Computed values

Sr4Ca3 [I4/mmm, No. 139] by PET-MAD-S 1.6 (machine-learned potential) (remark: doubtful: it relaxed to a cell whose proportions differ from the given one's by over 8%) → formation energy per atom 0.0 eV atom⁻¹
paramontroseite VO2 [Pnma, No. 62] by GGA-PBEsol → formation energy per atom -2.4 eV atom⁻¹ [experimental value: VO2 (P21/c): formation enthalpy -172 kcal/mol (298 K)]
Sc2Mn3Al [R-3m, No. 166] by optB86b-vdW (remark: doubtful: it includes the strain energy of another functional's geometry) → formation energy per atom -0.3 eV atom⁻¹
Ba4Cu3AuAs4 [Imm2, No. 44] by r²SCAN → formation energy per atom -1.0 eV atom⁻¹
Rh2Co8Pt [C2/m, No. 12] by MACE-MPA-0 (machine-learned potential) → formation energy per atom 0.0 eV atom⁻¹
ordered Mg0.25Hg0.75Te [R3m, No. 160] by GGA-PBEsol → formation energy per atom -0.3 eV atom⁻¹
LaAt3 [Cmcm, No. 63], two-dimensional (2D) nanosheet, 1 ML by HSE06+D3(BJ) (remark: doubtful: it includes the strain energy of another functional's geometry) → formation energy per atom -1.6 eV atom⁻¹
ordered FrNa0.5Li1.5P [Pm, No. 6] by HSE → formation energy per atom -0.5 eV atom⁻¹
ordered Ta1.5Nb1.5Mo [R-3m, No. 166] by r2SCAN+SOC → formation energy per atom 0.0 eV atom⁻¹
Sc2O [I4_1/amd, No. 141] by HSE (remark: doubtful: it includes the strain energy of another functional's geometry) → formation energy per atom -2.1 eV atom⁻¹
NiIn2 [Fddd, No. 70] by PET-OMat-S (machine-learned potential) → formation energy per atom -0.1 eV atom⁻¹
ordered Cs1.5Rb0.5IrClBr5 [Pmm2, No. 25] by PET-OMat-S (machine-learned potential) → formation energy per atom -1.2 eV atom⁻¹
V3B2 [P4/mbm, No. 127] by HSE (remark: doubtful: it includes the strain energy of another functional's geometry) → formation energy per atom -0.9 eV atom⁻¹ [experimental value: formation enthalpy -303.76 kJ/mol (298 K)]
Rh5Co7 [P3m1, No. 156] by HSE (remark: doubtful: it includes the strain energy of another functional's geometry) → formation energy per atom -0.1 eV atom⁻¹
Ti2NiSi2 [P4/mbm, No. 127] by MS-B86bl → formation energy per atom -0.7 eV atom⁻¹
Hf3Rh2PdGaAl2 [Amm2, No. 38] by r²SCAN → formation energy per atom -0.9 eV atom⁻¹